- rhombohedral MgZnSnSiO6 (R3, No. 146): MACE-MPA-0+D3(BJ) (machine-learned potential) mixing energy relative to Zn2SnSiO6 and Mg2SnSiO6 in the R3 structure -6.285 meV atom⁻¹
- rhombohedral Mg3ZnSn2Si2O12 (R3, No. 146): RPBE (remark: doubtful: it includes the strain energy of another functional's geometry) mixing energy relative to Zn2SnSiO6 and Mg2SnSiO6 in the R3 structure -1.400 meV atom⁻¹